{"compound": "uncovered Ru(0001) compared with a SiOCH surrogate, methylated amorphous SiO2 carrying 2.8 Si-bound CH3 and 1.4 OH per nm²", "system": "initial uptake of tricarbonyl(trimethylenemethane)ruthenium after the inhibitor aniline (100 Pa; a layer with a one-molecule gap in each cell wherever it stays), precursor at 10 Pa", "method": "transition-state theory on optB88-vdW//r2SCAN+rVV10 (no better than guessing on published processes)", "remark": "r2SCAN+rVV10 missed its lab check on sticking probabilities; first steps on ideal surfaces, not a film's selectivity; one patch of a glass that a learned potential made; the slab may have a lower form; this approach missed its lab check on selectivity; uptake on Ru(0001) may be too high; uptake on SiOCH is rough", "orders of magnitude by which uptake on Ru(0001) is faster than on SiOCH at 150 °C": 8.2}
{"compound": "wurtzite GaN", "space_group": "P63mc", "system": "Ag at the Ga position (Ag_Ga), net spin 1 μB at charge -1 and 0 μB at charge -2, in a metastable form at charge -1", "method": "HISS", "generalized coordinate change ΔQ, charge states -1/-2 [amu^½ Å]": 1.14, "largest atomic displacement between the -1 and -2 charge states [angstrom]": 0.10}
{"compound": "aqueous reaction HF + H8O13Si8 (SMILES O[Si]12O[SiH]3O[SiH]4O[SiH]5O[SiH](O3)O[SiH](O[SiH](O5)O[SiH](O4)O1)O2) → H9FO13Si8 (SMILES O[SiH]1O[SiH]2O[SiH]3O[SiH](O1)O[SiH]1O[SiH](O3)O[SiH](O2)O[Si](O)(F)O1)", "system": "undissociated molecules at 1 mol/L in pure water, no explicit solvent", "method": "PBE0-D3(BJ)/SMD//B3LYP-D4", "remark": "checked against only a few measurements; the continuum hydrates HF too weakly", "Gibbs free energy of reaction at 25 °C [kJ mol⁻¹]": -9.8}
{"compound": "zinc blende Ge0.5Si0.5", "system": "Al at the Si position (Al_Si), in the growth that favours it most, with chemical potentials relative to the elements of 0 eV for Al and 0 eV for Si", "method": "r2SCAN with HSE06 band edges", "remark": "not checked against measurements", "formation energy at the VBM for charge state -1 [eV]": 0.70, "formation energy for EF in the middle of the band gap [eV]": 0.15}
{"compound": "OH-covered m-HfO2(001) with 7.6 nm⁻² bridge-bonded OH, after one-for-one Br-for-OH exchange of 3.8 OH nm⁻²", "system": "1.05 nm² cell", "method": "r2SCAN+rVV10", "remark": "from a provisional projection", "mean Br-Hf ICOHP for added Br bonded to 1 Hf [eV]": -3.51, "mean ICOBI per Br–Hf bond, added Br with 1 Hf neighbors": 0.64}
{"compound": "crystalline InGaZnO4 (R3m) at a substitutional Sb doping level of 1.4×10²¹/cm³ (Zn-site fraction 11.1%)", "system": "crystal with Ga and Zn in separate layers, periodic array of neutral dopants, at the undoped r2SCAN lattice, no spin-orbit coupling", "method": "LAK on r2SCAN geometries", "remark": "the same calculation in HSE06 missed its lab check", "theoretical doping-induced band gap change between the host-like band edges [eV]": 0.711}
{"compound": "the reaction CHCHCHCHCCH* → CHCCHCHCCH* + H* on Mo(111)", "method": "optB88-vdW//rev-vdW-DF2", "remark": "the same calculation in rev-vdW-DF2 missed its lab check", "activation energy (Ea) relative to the adsorbed reactant state [eV]": 0.35}
{"compound": "aqueous-phase H2O2 oxidation of the Ge-H bond in the Ge(GeH3)F2-H cluster model of Ge", "system": "3 further explicit waters, etchant at 1 mol/L, multistep oxidation", "method": "PBE0-D3(BJ)/SMD//B3LYP-D4", "remark": "this method missed its lab check", "ΔG of the reactant complex vs. separated reactants (25 °C) [kJ mol⁻¹]": 26.1, "ΔG(separated reactants → intermediate adduct) at 25 °C [kJ mol⁻¹]": 43.9, "G_rel of TS2 (H–O formation, Ge–H and O–O scission, 25 °C, zero at isolated reactants) [kJ mol⁻¹]": 118.5, "Gibbs free energy of the product complex relative to the separated reactants at 25 °C [kJ mol⁻¹]": -364.8}
{"compound": "4H-SiC", "space_group": "P63mc", "system": "Hf on C's site, 4H polytype, hexagonal (h) C site, charge +2, Hf relaxed off the site, like an interstitial beside a vacancy, no free-carrier scattering, averaged over directions", "method": "PBEsol (partly with r2SCAN force constants) + T-matrix and Boltzmann transport", "remark": "the same calculation in r2SCAN missed its lab check on dopants that give free carriers; the defect's scattering is probably a little low; from a small supercell, whose images affect the defect strongly", "lattice thermal conductivity at room temperature for a defect concentration of 1 × 10¹⁷ cm⁻³ [W/(m·K)]": 417, "lattice thermal conductivity at room temperature for a defect concentration of 1 × 10¹⁸ cm⁻³ [W/(m·K)]": 364, "lattice thermal conductivity at room temperature for a defect concentration of 1 × 10¹⁹ cm⁻³ [W/(m·K)]": 230, "lattice thermal conductivity κL (300 K, 1e20 defects/cm³) [W/(m·K)]": 88.1}
{"compound": "fluorinated α-Al2O3(0001), with 15.3 bridging F per nm²", "system": "etch step *AlF3 + HF(g) → *AlF3-F + H (on 1 O) (HF splitting its H-F bond), 1.37 nm² cell", "method": "RPBE//r2SCAN+rVV10", "remark": "not checked against measurements; a surface atom is also pulled from its site; the reacting atom has left the lattice", "E_rxn (product minus isolated reactants) [eV]": 0.28}
{"compound": "anatase TiO2 with 2 La for Ti and 2 F for O in 8 formula units", "system": "lowest arrangement found, stress-free, space group P-1", "method": "r2SCAN+rVV10", "remark": "not checked against measurements; the anatase cell is partly reconstructed", "normalised weight w_O at the valence band edge": 0.92, "normalised weight w_F at the valence band edge": 0.05, "Ti weight at the conduction band minimum (CBM)": 0.98}
{"compound": "In-Ga-Zn oxide (amorphous, 1:1:2 metal atomic ratio)", "system": "In atom (neighbours O at 2.06, 2.09 and 2.09 Å; nearest metal Zn at 3.05 Å; 1.82 Å from the defect) with the most spin in its sphere at an O vacancy (charge +1; the missing O was bonded to 1 In, 1 Ga and 2 Zn; nearest metals In at 1.8 Å, Zn at 2.4 Å, Zn at 2.4 Å, Ga at 2.7 Å and Zn at 3.4 Å)", "method": "LAK on r2SCAN geometries", "remark": "a learned potential made the glass; this form is never the stable one in HSE06", "s contribution to the local spin moment in the PAW sphere [electrons]": 0.154, "atomic p spin population (PAW sphere) [electrons]": 0.113, "on-site d spin population (PAW sphere) [electrons]": -0.007}